Simulation summary

| compound | case | method | remark | result |
|---|---|---|---|---|
| C on O's site near the interface of amorphous HfO2 on amorphous In3GaZn2O8 | 2.5 Å into the amorphous In3GaZn2O8 from interface 1 | TASK | one site in one model; the glass itself may hold the carrier; includes a wider rearrangement of the stack; its depth differs with its charge; the same calculation in HSE06 missed its lab check | +6/+4 CTL referenced to the VBM of amorphous In3GaZn2O8 1.60 eV; +4/+2 CTL referenced to the VBM of amorphous In3GaZn2O8 2.00 eV; +2/-2 CTL referenced to the VBM of amorphous In3GaZn2O8 1.90 eV |
| interstitial oxygen near the interface between amorphous Al2O3 and the underlying amorphous In3GaZn2O8 | 2.6 Å into the amorphous In3GaZn2O8 from interface 2, bonded to 1 O + 1 Zn at charge +1, bonded to 1 Ga + 1 In + 1 Zn at charge -2 | r2SCAN | one site in one model; the glass itself may hold the carrier; not converged with the cell's size; the same calculation in HSE06 missed its lab check | +1/0 CTL referenced to the VBM of amorphous In3GaZn2O8 0.02 eV |